Calculated properties

Q: What does a mean-field microkinetic model on optB88-vdW//rev-vdW-DF2 (worse than guessing on published processes) give for thermal ALD MoSi₂ from MoF₅ + SiH₄ (in that order) on Mo/Si-terminated tetragonal MoSi₂(110) (doses: 10 Pa for 2 s then 100 Pa for 10 s, with 5 s purges) (remark: this model missed its lab check; growth from the precursor alone may be false; some by-products' volatility is assumed; self-limited growth)?
A: The net areal density of Mo atoms added per cycle at 100 °C is 4.2 atoms/nm² and the net areal density of Si atoms added per cycle at 100 °C is 8.5 atoms/nm².